{"formula": "AlGeSe", "sg": "R-3m", "xc": "vdW-DF-cx", "computed E_g (freestanding monolayer) [eV]": 0.90}
{"formula": "tetragonal bismuth oxide iodide", "xc": "r²SCAN+rVV10", "computed E_g (freestanding monolayer) [eV]": 1.92}